Computed values

When MnFe₂PtPd₂ (P4mm) is calculated with GGA-PBEsol, the net magnetic moment is 0.00 μB/atom.

When CuP2CrSe6 (C2) is calculated with LDA, the calculated band gap is 0.47 eV.

We ran GGA-PBEsol on Sr₂AgSb (Fm-3m) and found that its formation energy is -0.70 eV/atom.

We ran GGA-PBEsol on La4AgS7 (C2/m) (-1.2% biaxial strain in the (010) plane) (remark: doubtful: a missing or small moment may come from starting with too little spin, or none) and found that its density of states within about 0.4 eV of the Fermi level is 0.064 states/eV per atom.

When TiCrP₈ (C2) is calculated with PET-OMat-S (machine-learned potential), the formation energy is -0.34 eV/atom.

When Sr2Sc2O5 (P4/mmm) (-2.25% biaxial strain in the (100) plane, other dimensions held) is calculated with v2-sregTM, the calculated smallest direct gap is 1.995 eV.

When PbGe₄SiN₈ (I-4) (-0.8% uniaxial strain along [001]) is calculated with GGA-PBEsol, the energy relative to the unstrained cell is 0.345 meV/atom and the uniaxial stress, positive in tension is -0.983 GPa.

When Al₂TeO₆ (P-31m) (+1.5% biaxial strain in the (11-20) plane) is calculated with GGA-PBEsol, the hole mass (harmonic mean over directions) is 0.803 m_e, the energy relative to the unstrained cell is 5.715 meV/atom and the mean in-plane stress, positive in tension is 6.668 GPa.

When KrF3 (P21/c) (at 0.5 GPa) is calculated with HSE06+D3(BJ) (remark: without LO-TO splitting), the highest zone-center phonon frequency is 613 cm-1.

We ran r²SCAN on TiTaGe (P4/nmm) and found that its density of states within about 0.2 eV of the Fermi level is 0.548 states/eV per atom.

When 2Ha-TaSe₂ (-3% uniaxial strain along [11-20], other dimensions held) is calculated with optB88-vdW, the density of states within about 0.2 eV of the Fermi level is 0.814 states/eV per atom.

We ran BEEF-vdW on CuZnGaSe₃ (Cm) (Cm order with 57% unlike pairs) (remark: doubtful: it includes the strain energy of another functional's geometry) and found that its formation energy is -0.51 eV/atom.